MS1 gives Ag2SnAsSe2S2 [P1] (1 + 1 superlattice) an average DOS within approximately ±0.4 eV of the Fermi level of 0.375 states/eV per atom.
GGA-PBEsol gives CuNiO₂ [Pmmm, #47] (m/n superlattice, m = 1, n = 1) a Debye characteristic temperature from elastic data of 378.7 K.
rev-vdW-DF2 predicts that a freestanding sheet of ZrSeHI has a formation energy per atom of -1.06 eV/atom.
mBEEF gives TaVCo₂Ni₂Si₆ [Pm, #6] (m/n superlattice, m = 1, n = 1) (remark: doubtful: it includes the strain energy of another functional's geometry) a formation energy per atom of -0.38 eV/atom.